DFT results

TaMo, slab cut parallel to the (100) plane, around 10 Å in thickness | LDA (VWN) | density of states within about 0.2 eV of the Fermi energy 1.280 states/eV per atom
CoNiCu (P3m1), neutral antisite cobalt on the nickel sublattice (Co_Ni), 27-atom supercell, referenced to the pure elements | GGA-PBEsol | formation energy E_f 0.04 eV